DFT results

| crystal | system | method | remark | result |
|---|---|---|---|---|
| bare monoclinic-phase HfO2 (-111) substrate | surface Hf atom (bonded to 7 O; 1.4 Å below the surface's top heavy atom; one of 3 alike) | r²SCAN ΔSCF on r²SCAN+rVV10 geometries | its lab check passed, but had no case like this; less sure for a transition metal in a compound | Hf 4f7/2 core-level shift with respect to the substrate line -0.23 eV; ΔBE_initial(Hf 4f7/2) vs. substrate peak -0.37 eV; relaxation contribution to the Hf 4f7/2 chemical shift with respect to the substrate peak 0.14 eV |
| α-cristobalite SiO2(101) slab with single (Q3) silanols at a coverage of 4.9 nm⁻² | Hf atom (in AlCl3HHfO2; bonded to O and 3 Cl, and to O of the surface) of the adsorbed product of the step Al-O-H* + HfCl4 → Al-O-HfCl3* + HCl (earlier: AlMe3 monomer binds at O-H and loses Me as CH4, then H2O replaces the grafted group's Me with OH, releasing CH4 (twice)), coverage 0.61 × 10¹⁴ cm⁻² | r²SCAN ΔSCF on r²SCAN+rVV10 geometries | not checked against measurements; the product may have lower forms; less sure for a transition metal in a compound | Hf 4f7/2 core-level shift with respect to Hf bound to 4 Cl atoms in gaseous HfCl4 -1.36 eV; Hf 4f7/2 CLS in the initial-state approximation, relative to Hf bonded to 4 Cl in an isolated HfCl4 molecule -0.82 eV; core-hole screening part of the Hf 4f7/2 CLS relative to Hf coordinated to 4 Cl in an isolated HfCl4 molecule -0.54 eV |